Task: estimate the hybrid DFT (HSE06) result for Sn on Ga's site next to a vacancy of Ga in InGaZnO4 [P2/m] (Ga and Zn ordered in rows, charge -1, spin 1/2, about C1 symmetry, nucleus: Zn with 4 O at 1.96 to 1.99 Å, 1.99 Å from the atom with the most spin) (remark: this charge is never the stable one).
Answer: quadrupole coupling eQVzz/h of ⁶⁷Zn 10.6 MHz, field-gradient asymmetry η 0.68, net spin on the atom (in its Voronoi cell) 0.003 electrons, net s spin on the atom (in its PAW sphere) -0.004 electrons, net p spin on the atom (in its PAW sphere) -0.005 electrons and net d spin on the atom (in its PAW sphere) 0.011 electrons

Q: What does PBEsol on HSE06 geometries give for the As-C pair (AsSi–CO) in alpha-quartz silica (charge 0, spin 1/2, about C1 symmetry, nucleus: Si with 4 O at 1.60 to 1.64 Å, 2.81 Å from the atom with the most spin) (remark: the isotropic part lacks core polarization)?
A: The isotropic ²⁹Si hyperfine coupling a is -51.6 MHz and the axial ²⁹Si hyperfine coupling b (A∥ = a + 2b) is -3.74 MHz.

Task: estimate the binary-encounter-Bethe (BEB) theory on Hartree-Fock orbitals with an ωB97M-V threshold result for gaseous OsOF4 (name: tetrafluorooxoosmium) (remark: not checked against measurements; its ionization threshold is unsure; Hartree-Fock's electronic state may differ from DFT's).
Answer: total electron-impact ionization cross section at 12 eV 0.0224 Å², total electron-impact ionization cross section at 15 eV 0.178 Å², total electron-impact ionization cross section at 20 eV 0.716 Å², total electron-impact ionization cross section at 30 eV 3.25 Å², total electron-impact ionization cross section at 50 eV 6.27 Å² and total electron-impact ionization cross section at 70 eV 7.65 Å²

Q: What does ωB97M-V//ωB97X-D3(BJ) give for cleavage of the TiCl<sub>3</sub>–NSi<sub>2</sub>H<sub>6</sub> bond in gas-phase TiCl<sub>3</sub>(NSi<sub>2</sub>H<sub>6</sub>) (remark: not checked against measurements)?
A: The bond dissociation energy at 0 K is 3.56 eV.

Q: What does transition-state theory on r2SCAN+rVV10 give for a single W adatom on monolayer h-BN (remark: this method missed its lab check on barriers; the search for paths was incomplete; the prefactor is assumed, and may be tenfold off; only a scale, as the barrier is under 3 kT)?
A: The rate per path of hopping in the easiest direction (25 °C) is 3.5e+12 s⁻¹, the rate per path of hopping in the easiest direction (100 °C) is 4.9e+12 s⁻¹, the rate per path of hopping in the easiest direction (250 °C) is 7.8e+12 s⁻¹ and the rate per path of hopping in the easiest direction (400 °C) is 1.1e+13 s⁻¹.

Q: What does RPBE//rev-vdW-DF2 give for Al<sub>3</sub>Ti(110)-Al surface carrying an atomic Br adlayer (1.4 nm² cell) (remark: not checked against measurements; the surface itself rearranges; may be far too high, as forms that rebuild the surface were set aside)?
A: The mean formation energy per adsorbate (8.6 per nm², against Br2(g)) is -1.34 eV and the mean formation energy per adsorbate (10.0 per nm², against Br2(g)) is -1.16 eV.

Task: estimate the PBEsol ΔSCF on HSE06 geometries result for a Si atom (bonded to 1 O at 1.67 Å and 2 Si at 2.39 to 2.40 Å; 1.4 Å from the defect's centre; 0.6 Å into the Si0.75Ge0.25 from the interface) at an O vacancy (charge 0; 0.2 Å into the Si0.75Ge0.25 from the interface) in a stack of SiO<sub>2</sub>/Si<sub>0.75</sub>Ge<sub>0.25</sub>(001) strained to Si (remark: atoms' shifts narrowly missed their lab check; one small model of the interface; the alloy is an ordered stand-in; the frozen core made Si's shifts 12% too large in test molecules).
Answer: core-level Si 2p binding-energy shift (relative to the mean line inside the Si0.75Ge0.25 without the defect) 1.17 eV, initial-state part of the Si 2p shift (relative to the mean line inside the Si0.75Ge0.25 without the defect) 1.04 eV and final-state (screening) part of the Si 2p shift (relative to the mean line inside the Si0.75Ge0.25 without the defect) 0.13 eV

Q: What does rev-vdW-DF2 give for SiH<sub>3</sub>OCH(CH<sub>3</sub>)<sub>2</sub>_ad → SiH<sub>2</sub>OCH(CH<sub>3</sub>)<sub>2</sub>_ad + H_ad on TiSi<sub>2</sub>(021) (C49 phase, Si termination, axes b > c > a) (remark: the barrier may be too low, as DFT didn't follow the whole path)?
A: The Si-H distance in the transition state (breaking bond) is 1.71 Å, the magnitude of the transition state's imaginary frequency (rigid slab) is 173 cm-1, the net Bader charge on the adsorbate in the transition state is -0.25 e and the zero-point correction to the forward barrier is -0.07 eV.